| Crystal | System | Functional | Remark | Result |
|---|---|---|---|---|
| an isolated pair of neutral P and Br atoms | lowest electronic state found, relative to the separate atoms | scalar-relativistic ωB97M-V | not checked against measurements | two-body interaction energy at 1.1 Å separation 66.36 eV; two-body interaction energy at 1.2 Å separation 42.89 eV; two-body interaction energy at 1.3 Å separation 26.72 eV; two-body interaction energy at 1.4 Å separation 15.83 eV; two-body interaction energy at 1.5 Å separation 8.614 eV; two-body interaction energy at 1.6 Å separation 3.921 eV |
| an isolated pair of neutral Cd and La atoms | lowest electronic state found, relative to the separate atoms | scalar-relativistic CCSD(T) | not checked against measurements; less sure, as one determinant describes the pair poorly | two-body interaction energy at 2.2 Å separation 3.606 eV |
| C + Ba system (two neutral atoms in free space) | lowest electronic state found, relative to the separate atoms | scalar-relativistic ωB97M-V | not checked against measurements | two-body interaction energy at 1.6 Å separation 1.379 eV; two-body interaction energy at 1.8 Å separation -0.966 eV; two-body interaction energy at 2 Å separation -1.816 eV |
| an isolated pair of neutral Sb and Re atoms | lowest electronic state found, relative to the separate atoms | scalar-relativistic PBE0 | not checked against measurements; lacks spin-orbit coupling, which matters here | two-body interaction energy at 1.1 Å separation 192.3 eV; two-body interaction energy at 1.2 Å separation 125.6 eV; two-body interaction energy at 1.3 Å separation 82.58 eV; two-body interaction energy at 1.4 Å separation 54.93 eV; two-body interaction energy at 1.5 Å separation 36.06 eV; two-body interaction energy at 1.6 Å separation 23.12 eV |
| C + As system (two neutral atoms in free space) | lowest electronic state found, relative to the separate atoms | scalar-relativistic Hartree-Fock | not checked against measurements | two-body interaction energy at 1.5 Å separation -0.763 eV |
| K + Lu system (two neutral atoms in free space) | lowest electronic state found, relative to the separate atoms | scalar-relativistic r²SCAN | not checked against measurements | two-body interaction energy at 1.3 Å separation 43.16 eV; two-body interaction energy at 1.4 Å separation 30.35 eV; two-body interaction energy at 1.5 Å separation 21.44 eV; two-body interaction energy at 1.6 Å separation 15.29 eV; two-body interaction energy at 1.8 Å separation 7.974 eV; two-body interaction energy at 2 Å separation 4.211 eV |
| Rb + Sb system (two neutral atoms in free space) | lowest electronic state found, relative to the separate atoms | scalar-relativistic r²SCAN | not checked against measurements | two-body interaction energy at 0.7 Å separation 958.4 eV; two-body interaction energy at 0.8 Å separation 582.1 eV; two-body interaction energy at 0.9 Å separation 362.9 eV; two-body interaction energy at 1 Å separation 235.7 eV; two-body interaction energy at 1.1 Å separation 158.4 eV; two-body interaction energy at 1.2 Å separation 108.8 eV |
| P + Mn system (two neutral atoms in free space) | lowest electronic state found, relative to the separate atoms | scalar-relativistic MP2 | not checked against measurements | two-body interaction energy at 0.2 Å separation 7227.3 eV; two-body interaction energy at 0.25 Å separation 4629.2 eV; two-body interaction energy at 0.3 Å separation 3036.6 eV; two-body interaction energy at 0.35 Å separation 2055.9 eV; two-body interaction energy at 0.4 Å separation 1444.5 eV; two-body interaction energy at 0.45 Å separation 1045.6 eV |
| an isolated pair of neutral Mn and Cu atoms | lowest electronic state found, relative to the separate atoms | scalar-relativistic MP2 | not checked against measurements | two-body interaction energy at 1.6 Å separation 4.810 eV; two-body interaction energy at 1.8 Å separation 1.248 eV; two-body interaction energy at 2 Å separation -0.361 eV; two-body interaction energy at 2.2 Å separation -0.997 eV |
| an isolated pair of neutral Ar and Te atoms | lowest electronic state found, relative to the separate atoms | scalar-relativistic Hartree-Fock | not checked against measurements | two-body interaction energy at 0.6 Å separation 998.1 eV; two-body interaction energy at 0.7 Å separation 598.3 eV; two-body interaction energy at 0.8 Å separation 379.1 eV; two-body interaction energy at 0.9 Å separation 253.2 eV; two-body interaction energy at 1 Å separation 173.8 eV; two-body interaction energy at 1.1 Å separation 120.9 eV |
| He + Ca system (two neutral atoms in free space) | lowest electronic state found, relative to the separate atoms | scalar-relativistic r²SCAN | not checked against measurements | two-body interaction energy at 0.25 Å separation 680.9 eV; two-body interaction energy at 0.3 Å separation 472.1 eV; two-body interaction energy at 0.35 Å separation 334.6 eV; two-body interaction energy at 0.4 Å separation 241.8 eV; two-body interaction energy at 0.45 Å separation 178.3 eV; two-body interaction energy at 0.5 Å separation 134.3 eV |
| Kr + Sb system (two neutral atoms in free space) | lowest electronic state found, relative to the separate atoms | scalar-relativistic MP2 | not checked against measurements | two-body interaction energy at 1.5 Å separation 35.70 eV; two-body interaction energy at 1.6 Å separation 25.05 eV; two-body interaction energy at 1.8 Å separation 12.55 eV; two-body interaction energy at 2 Å separation 6.606 eV; two-body interaction energy at 2.2 Å separation 3.810 eV; two-body interaction energy at 2.4 Å separation 2.527 eV |